Computed values

At the RPBE//r2SCAN+rVV10 level, the reaction O-Hf(NEtMe)3* + O → O-HfO(NEtMe)2* + NEtMe (ligand's substitution by a radical; following O-H* + Hf(NEtMe)4 → O-Hf(NEtMe)3* + HNEtMe; the grafted Hf is bonded to two O of the surface) on monoclinic HfO₂(1̄11) with hydroxyl coverages of 2.3 OH/nm² (terminal) and 2.3 OH/nm² (bridging) (1.31 nm² cell) (remark: not checked against measurements; an electron probably moves on adsorption; its electronic state is in doubt; the surface has already gained unpaired spins) shows an adsorption energy of the reactant before it reacts (negative values mean binding) of -1.77 eV.

According to DD-r2SCAN, an As substitutional on O in monoclinic zirconium dioxide (on the O site with 4 Zr neighbours at a mean 2.21 Å, net spin 0 μB at charge +5 and 1 μB at charge +4, in a metastable form at charge +5) (remark: it has rearranged away from the named sites; one charge is never the lowest (negative U); an unsure charge correction; such values missed their lab check) has an E_rel (q = +5, from the q = +4 geometry) of 1.70 eV, a Huang–Rhys factor S for relaxation in charge state +5 from the geometry of charge state +4 of 55, an effective mode energy in charge state +5, one-dimensional +5/+4 configuration coordinate of 27 meV, an E_rel (q = +4, from the q = +5 geometry) of 2.81 eV, a Huang–Rhys factor S for relaxation in charge state +4 from the geometry of charge state +5 of 110 and an effective mode energy in charge state +4, one-dimensional +5/+4 configuration coordinate of 24 meV.

According to r2SCAN+rVV10, a ferroelectric Pca2_1 Hf₀.₅Zr₀.₅O₂(001) film sandwiched between W(110) electrodes under short-circuit conditions (8 cation planes thick, ordered alloy, bcc W strained to fit the film, abrupt single-domain model, polarization counted from cubic fluorite, with 1 O added for each outermost cation at its top interface, polarized toward the top interface) (remark: not checked against measurements) has a change in conduction band offset at the top electrode relative to the stoichiometric interface of -0.62 eV.

According to PBEsol ΔSCF on r2SCAN+rVV10 geometries, an N atom (in C6H18N3Ti; bonded to 2 C and Ti, and to Ga of the surface) of the adsorbed product of the step O-H* + Ti(NMe2)4 → O-Ti(NMe2)3* + HNMe2 on OH-covered β-Ga₂O₃(010) (terminal hydroxyl density 5.8 nm⁻², bridging hydroxyl density 5.8 nm⁻²) (coverage 0.73 per nm²) (remark: its lab check passed, but had no case like this; the product may have lower forms) has an E_B(N 1s) (adsorbate-free surface E_vac = 0, calibrated to one experimental line) of 402.93 eV.

According to LAK on r2SCAN geometries, a Ga atom (bonded to 4 O; 3.73 Å from the defect) at an O vacancy (charge +2; the missing O was bonded to 2 Ga and 1 Zn; nearest metals Zn at 2.1 Å, Ga at 2.1 Å, Ga at 2.5 Å, Ga at 3.1 Å and Ga at 3.7 Å) in amorphous Ga-Zn oxide (Ga:Zn = 1:1) (remark: such values missed their lab check; a learned potential made the glass; includes a lasting rearrangement of the glass) has a C_Q(⁷¹Ga) of -14.0 MHz.

According to r2SCAN+rVV10 on r2SCAN geometries, antimony interstitial in amorphous Si₃N₄ (mean over cells' lowest sites) (remark: not checked against measurements; a learned potential made the glass; charge or spin leaves the guest in some cells; the guest binds to a flaw of the glass in some cells) has a trap level E_t − E_v (+/0) of 1.63 eV.

At the transition-state theory on r2SCAN+rVV10 level, the etch step (*O)2SiF2 + Cl2(g) → (*O)SiClF2 + *OCl (Cl2 breaking the Si-O back bond) on α-quartz SiO₂ (0001), 9.7 F/nm² (1.44 nm² cell) (remark: this method missed its lab check on barriers; a lower path may exist) shows a log10(rate/s⁻¹) per free site, from the gas at 1 Torr and 25 °C of -40.4, a log10(rate/s⁻¹) per free site, from the gas at 1 Torr and 250 °C of -22.2, a log10(rate/s⁻¹) per free site, from the gas at 1 Torr and 600 °C of -12.4, a log10 k (k in s⁻¹) at 25 °C, starting from the adsorbed state of -34.0 and a log10 k (k in s⁻¹) at 250 °C, starting from the adsorbed state of -14.6.

According to r2SCAN+rVV10, an unsupported (101) nanosheet comprising 12 cationic layers of orthorhombic Pca21-Hf₀.₅Zr₀.₅O₂ (polar axis c, Hf and Zr in alternate planes, 1×2 cell, with 1 × (O²⁻ added on the positive face and O²⁻ taken off on the negative face) per 74 Å² cell) (remark: not checked against measurements) has a vacuum-level shift on going from the negatively to the positively polarised face of 0.65 eV.

According to harmonic transition-state theory on optB88-vdW//rev-vdW-DF2, the reaction CH3CH(CH3)OH* → CH3C(CH3)OH* + H* on Mo(110) precovered with 10.7 CO per nm² (1.12 nm² cell) (remark: the same calculation in rev-vdW-DF2 missed its lab check on clean surfaces' barriers; the barrier may be too high, as the path starts above the reactants' lowest state; the layer rearranges into a higher form than its reference, and a lower one may exist; the barrier may be too low, as DFT didn't follow the whole path; may be too fast, as any rise to the separated fragments isn't counted) has a log10 of the forward rate constant in s⁻¹ at 200 °C of -4.8, a log10 of the forward rate constant in s⁻¹ at 300 °C of -2.1, a log10 of the forward rate constant in s⁻¹ at 400 °C of -0.2 and a log₁₀ of the reaction probability per gas-surface collision at 300 °C, without blocking by the layer of -15.1.

According to harmonic transition-state theory on RPBE//rev-vdW-DF2, the AlI₃* → AlI₂* + I* step on an Al₃Sc(111) slab with Al/Sc termination and 2.5 acac per nm² already adsorbed (2.03 nm² cell, acac: acetylacetonate) (remark: the layer rearranges into a higher form than its reference, and a lower one may exist; an adsorbed state may be short-lived; may be too fast, as any rise to the separated fragments isn't counted; the reactant is unbound in this method, so this means little) has a log10 of the forward rate constant in s⁻¹ at 200 °C of 11.7, a log10 of the forward rate constant in s⁻¹ at 300 °C of 11.8 and a log10 of the forward rate constant in s⁻¹ at 400 °C of 11.8.

At the rev-vdW-DF2 level, RhO(cod) adsorbed on Rh(100) (cod: 1,5-cyclooctadiene) shows a shortest bond from adsorbate Rh to surface Rh of 2.63 Å, a d_min(O–Rh), adsorbate O to surface Rh of 1.99 Å, a longest Rh-C bond length in the adsorbate of 2.21 Å, a maximum C–C bond distance in the adsorbate of 1.54 Å and a d(Rh–O) in the adsorbate of 2.08 Å.

According to DFT (r2SCAN), B solute at the fcc Cu Σ5 (001) twist grain boundary (one solute atom per 0.64 nm²) (remark: this method missed its lab check) has an E_seg at the most stable segregation site, relative to an interstitial site in bulk Cu (negative if bound) of -1.58 eV.

According to HSE06 on r2SCAN geometries, indium interstitial in amorphous HfO₂ (mean over cells' lowest sites) (remark: not checked against measurements; a learned potential made the glass) has a trap level E_t − E_v (3+/+) of 3.25 eV.

At the r2SCAN molecular dynamics level, the recoil ejection of N from the surface of bare cubic TaN(100) (kick 50° from the outward normal at a random open azimuth to the N atom, which has 5 N-Ta bonds to the surface and is outermost, 0.77 nm² cell at 0 K, one trajectory after a recoil of 11.22 eV) shows a potential energy change ΔV at 74.46 fs along the trajectory of 7.87 eV.

At the rev-vdW-DF2 level, Si₂Cl₆ on the Si-terminated (111) facet of TiSi₂ (C54 structure) after preadsorption of 8.8 CH₃ per nm² (1.36 nm² cell) (remark: the surface itself rearranges; may include a further rebuilding of the surface) shows a d(Cl–Si) in the adsorbate of 2.05 Å and an internal Si-Si bond length of the adsorbate of 2.35 Å.

At the HSE06-D3(BJ)//r2SCAN+rVV10 level, the etch step (*Si)2(*SiF)SiF + NF3(g) → (*Si)(*SiF)SiF2 + *Si(NF2) (NF3 breaking the Si-Si back bond) on (2×1)-reconstructed Si(100) surface with each dimer atom capped by a single F (1.18 nm² cell) (remark: its k-points omit Γ, so the gap may be too wide) shows a computed band gap of the thin slab before the reaction step, including surface states of 1.88 eV, an E_HOMO − E_vac of the slab before reaction of -7.12 eV and an E_LUMO − E_vac of the slab before reaction of -5.24 eV.

At the RPBE//r2SCAN+rVV10 level, the reaction O-H* + O-SiH(NMe2)2* → (O)2SiH(NMe2)* + HNMe2 (later ligand exchange; following O-H* + SiH(NMe2)3 → O-SiH(NMe2)2* + HNMe2; the grafted Si is bonded to one O of the surface) on OH-terminated α-Al₂O₃(0001) with a bridging-OH coverage of 15.3 per nm² (1.37 nm² cell) (remark: r2SCAN+rVV10 missed its lab check on barriers; a higher saddle may lie on the way; a lower path may exist; other bonds change too; the by-product is still bonded) shows an energy barrier of the reverse surface reaction, from adsorbed products of 0.58 eV.

At the r2SCAN with half a core hole level, an O atom (neighbours Ga at 1.91 Å (which has 4 O), Zn at 2.02 Å (4 O), Zn at 2.05 Å (4 O), In at 2.15 Å (5 O)) in amorphous In-Ga-Zn oxide (In:Ga:Zn = 2:2:1) (defect-free, quenched sample 8, 1 eV broadening, energy scale calibrated to ZnO's measured peak) (remark: such values missed their lab check; a learned potential made the glass) shows an E_onset (O K-edge, σ = 0.25 Mb) of 532.20 eV, an O K-edge absorption centroid position in the 528–548 eV window of 538.86 eV, a location of the 1st of 4 maxima in the O K-edge absorption cross-section of 534.4 eV, an O K-edge NEXAFS peak energy (2nd peak out of 4) of 538.8 eV, an O K-edge XAS peak energy E_peak (3rd of 4) of 540.8 eV and an energy position of peak 4 of 4 in the O K-edge X-ray absorption near-edge structure of 545.4 eV.

At the HSE06 on r2SCAN geometries level, InSb (F-43m) at a substitutional Sn doping level of 4.5×10²⁰ cm⁻³ (In-site dopant fraction x = 3.12%) (periodic array of neutral dopants, at the undoped r2SCAN+rVV10 lattice, no spin-orbit coupling) (remark: not checked against measurements) shows a rigid-band E_F − E_CBM of the pure host at equal electron concentration of 0.979 eV and a rigid-band density of states at the Fermi level of the undoped host at the same electron concentration of 2.5e+21 per eV per cm³.

According to DFT (LDA), monoclinic (P21/c) ZrO2 with Sn on 6.25% of the cation sites (clamped to the polar phase's (111) plane at 0% biaxial strain, in its own lowest orientation, one quasi-random Zr30Sn2O64 cell) (remark: not checked against measurements; the monoclinic phase is strongly distorted) has an energy relative to the polar orthorhombic Pca2_1 film of 45.3 meV per formula unit.

At the ωB97M-V//ωB97X-D3(BJ) level, the gas-phase dissociative ionization e⁻ + B(iPr)3 → B(iPr)2⁺ + iPr + 2 e⁻ (remark: not checked against measurements) shows a thermodynamic threshold (T = 0 K) of 9.72 eV.

At the PBEsol on rescaled r2SCAN geometries level, a free-standing 1.52 nm diameter [100] nanowire of ScAl [Pm-3m] (32 atoms per repeat, as Al16Sc16, 300 K, current along the wire) (remark: not checked against measurements) shows a ballistic conductance G_b of 7.66 G₀, a ballistic Landauer conductance per cross-sectional area G/A of 0.331 ×10¹⁵ S/m², a ballistic G/A as a fraction of the bulk value of 0.890, a relative conductivity σ/σ_bulk (constant-τ approximation, same τ for both) of 0.535 and a majority-spin fraction of the ballistic conductance of 50 %.

According to hybrid DFT (HSE06), the N-B pair (N_{O}–B_{Mg}) in magnesia (MgO) (charge +1, spin 1/2, about Cs symmetry, nucleus: Mg with 5 O at 2.04 to 2.13 Å and 1 N at 2.25 Å, 2.25 Å from the atom with the most spin, mean of 2 alike) (remark: this charge is never the stable one) has a C_Q(²⁵Mg) of 4.28 MHz, a η of 0.74, a spin density integrated over the atom's Voronoi cell of 0.008 electrons, a s-orbital spin population in the atom's PAW sphere of -0.001 electrons, a p-orbital spin population in the atom's PAW sphere of 0.001 electrons and a d-orbital spin population in the atom's PAW sphere of 0.001 electrons.

At the r2SCAN ΔSCF on r2SCAN+rVV10 geometries level, a surface Co atom (bonded to 9 Co, and to Al of the adsorbate; level with the adsorbate-free surface's top heavy atom; one of 3 alike) beside reacted AlMeCl2 (split into CH3Al (on Co) and 2 × Cl (on Co)) on bare Co(0001) (coverage 1.19 per nm²) (remark: its lab check passed, but had no case like this; its calibration, in a metal, may not carry over; other products may be lower; about the mean of a spin-split line) shows a Co 2p3/2 core-level binding energy (CLBE, Fermi-level reference, aligned to one measured peak) of 778.38 eV.